Ni5(PO4)4 in P-1 by r2SCAN+U => formation enthalpy -1.89 eV per atom
Co8Cu in I4/mmm by r2SCAN => formation enthalpy 0.05 eV per atom